{"formula": "cubic gallium arsenide", "sg": "F-43m", "case": "substitutional Ca on the Ga sublattice at an anti-phase boundary on (110), after sliding sideways from the ideal structure, charge -1", "xc": "r2SCAN (VASP)", "Bader charge on Ca at the site closest to the fault plane [e]": 1.4, "minimum Ca–As separation for the site nearest the fault plane [Å]": 2.713, "off-center displacement of Ca at the site closest to the fault plane [Å]": 0.37, "Q_Bader(Ca), far from the fault [e]": 1.4, "distance from Ca to its nearest As neighbor in the bulk-like region far from the fault [Å]": 2.726, "distance of the Ca atom from its ideal site in the bulk-like region far from the fault [Å]": 0.06}
{"formula": "one Ca atom on free-standing monolayer 1H-WS2 with one W vacancy", "case": "where it lands", "xc": "r2SCAN+rVV10", "Bader charge of Ca [e]": 1.51, "Hirshfeld atomic spin moment, Ca [μB]": 0.00, "total spin moment M_tot [μB]": 0, "minimum Ca–S separation [Å]": 2.56}
{"formula": "cubic silver", "sg": "Fm-3m", "case": "Ag-site Ca at the energy barrier top for 1/6[11-2] shear on (111)", "xc": "DFT (r2SCAN)", "Bader charge on Ca at the site closest to the fault plane [e]": 1.36, "nearest-neighbor distance of Ca on the site nearest the fault plane [Å]": 2.929, "Q_Bader(Ca), far from the fault [e]": 1.35, "shortest bond length of Ca in the bulk-like region away from the fault [Å]": 2.968, "relaxation volume far from the fault [Å3]": 10.3}
{"formula": "cubic indium arsenide", "sg": "F-43m", "case": "Ca replacing In at the coherent twin interface with (111) twin plane, a rotation twin, charge -1", "xc": "DFT (r2SCAN)", "Bader charge on Ca at the site closest to the fault plane [e]": 1.43, "nearest-neighbor distance of Ca on the site nearest the fault plane [Å]": 2.794, "Q_Bader(Ca), far from the fault [e]": 1.43, "shortest bond length of Ca in the bulk-like region away from the fault [Å]": 2.793}
{"formula": "CaF2", "sg": "Fm-3m", "case": "O on F's site, charge -1", "xc": "DFT (r2SCAN)", "Ca Bader charge averaged over 4 atoms located 2.2 Å from the center of the defect [e]": 1.65, "F Bader charge averaged over 6 atoms located 2.8 Å from the center of the defect [e]": -0.85, "F Bader charge averaged over 5 atoms located 3.8 Å from the center of the defect [e]": -0.85}
{"formula": "Ca single atom + V_S(top) in free-standing 1H-MoS2 monolayer", "case": "where it lands from below", "xc": "r2SCAN+rVV10", "Bader charge of Ca [e]": 1.52, "Hirshfeld atomic spin moment, Ca [μB]": 0.01, "total spin moment M_tot [μB]": 2, "minimum Ca–S separation [Å]": 2.55}
{"formula": "cubic copper", "sg": "Fm-3m", "case": "Ca replacing Cu at the coherent twin interface with (111) twin plane", "xc": "DFT (r2SCAN)", "Bader charge on Ca at the site closest to the fault plane [e]": 1.20, "nearest-neighbor distance of Ca on the site nearest the fault plane [Å]": 2.648, "Q_Bader(Ca), far from the fault [e]": 1.20, "shortest bond length of Ca in the bulk-like region away from the fault [Å]": 2.646, "relaxation volume far from the fault [Å3]": 14.4}
{"formula": "Ca adatom on free-standing graphene with a hexavacancy (one six-membered ring missing) whose 6 rim atoms are replaced by N", "case": "where it lands", "xc": "r2SCAN+rVV10", "Bader charge of Ca [e]": 1.70, "minimum Ca–N separation [Å]": 2.79}
{"formula": "extra calcium atom in sp² amorphous BN", "case": "charge 0, mean over cells' lowest sites", "xc": "DFT (r2SCAN)", "remark": "the glass is a bond-switching model; the guest binds to a flaw of the glass in some cells", "Bader charge of Ca [e]": 1.57, "total spin moment M_tot [μB]": 0}